Simulation summary

Calculations on neutral Pt on the Te site (PtTe) in monoclinic PtSeTe (P2₁/m) (24-atom simulation cell) with r2SCAN meta-GGA yield a density of states within about 0.4 eV of the Fermi level of 0.281 states/eV per atom.
Calculations on a substitutional Ga impurity at the Zn site (GaZn) in monoclinic RbZnInAs₂ (C2/m) (1 out of 6) with r2SCAN meta-GGA yield a lattice constant a of 13.78 Å, a lattice constant b of 4.380 Å, a lattice constant c of 9.937 Å, a mean distance from the doped site to its 4 nearest neighbours of 2.533 Å and a change in volume per atom of 1.361 %.
With HISS, we obtain for the (010) surface of InGaSe3 (Cc) (11.9 Å film) a theoretical smallest direct gap of 2.466 eV.
With DFT-LDA, we obtain for a substitutional Nb impurity at the W site (Nb_W) in tetragonal V₃W (P4/mmm) (1 out of 8) a density of states within about 0.4 eV of the Fermi level of 1.372 states/eV per atom.
Calculations on tetragonal Ta₂Co₂Al(100) (P4/mbm) (slab thickness = 6.8 Å) with DFT (PBEsol) yield a surface energy of 2.87 J/m2.
Calculations on a neutral Se vacancy (site 2 of 4) in Hf3ZrS2Se6 (Cm) (36-atom cell, from the pure elements) with r2SCAN+D3(BJ) yield a formation energy of 3.64 eV.
With DFT (PBEsol), we obtain for a (0001)-cut slab of Pt₂AuSn₄ (≈9-Å-thick layer with the outermost Sn substituted by Al, indices in the ordered crystal's lattice basis) (remark: doubtful) a density of states within about 0.2 eV of the Fermi level of 0.547 states/eV per atom.
Calculations on TiTa2NbCo8 (Pmm2) with r2SCAN meta-GGA yield a density of states within about 0.4 eV of the Fermi level of 1.073 states/eV per atom, a spin polarisation near the Fermi level of 1.13 % and a largest spin moment on one atom of 1.561 μB.
Calculations on neutral Ag on the Ir site (AgIr) in tetragonal IrCo₃Ag₃Cu (P4̄m2) (32-atom simulation cell) with DFT (PBEsol) yield a density of states within about 0.4 eV of the Fermi level of 1.028 states/eV per atom, a spin polarisation near the Fermi level of -64.82 %, a net spin moment of the cell of 22.68 μB and a largest spin moment on one atom of 1.790 μB.
Calculations on monoclinic Mg₂RuIrZn₂ (Pm) with r2SCAN meta-GGA yield a density of states within about 0.4 eV of the Fermi level of 0.419 states/eV per atom, a spin polarisation near the Fermi level of -19.01 % and a largest spin moment on one atom of 0.789 μB.
With HSE06 hybrid DFT, we obtain for a neutral Ba interstitial (Baᵢ) in trigonal BaInTeO₆ (P312) (27-atom supercell, referenced to the pure elements) (remark: doubtful: it includes the strain energy of another functional's geometry) a formation energy of -8.38 eV.
Calculations on a neutral Ag vacancy defect (VAg) (12-fold site) in orthorhombic Ti₂AgCuAl₂ (Amm2) (36-atom simulation cell) with r2SCAN meta-GGA yield a mean outward shift of the defect site's first shell of neighbours of -0.069 Å and a largest shift of a host atom of 0.222 Å.
Calculations on a substitutional Te impurity at the I site (TeI) in orthorhombic RaBiO₂I (Cmcm) (1 out of 8) with DFT (PBEsol) (remark: doubtful: the cell isn't fully relaxed) yield a net spin moment of the cell of 1 μB and a largest spin moment on one atom of 0.642 μB.
With HSE06+D3, we obtain for trigonal Hf₂S₃Se (P3̄m1) a volume of 23.5 Å³/atom.
Calculations on a substitutional Sb impurity at the Ge site (SbGe) (site 1 of 2) in tetragonal Y₈Ge₅Sn (I4̄) (1 out of 10) with DFT-LDA yield a density of states within about 0.4 eV of the Fermi level of 0.556 states/eV per atom.
With r2SCAN+SOC, we obtain for cubic Cs₂KIrF₆(110) (Fm3̄m) (slab thickness = 12.8 Å) an ionization potential of 3.77 eV.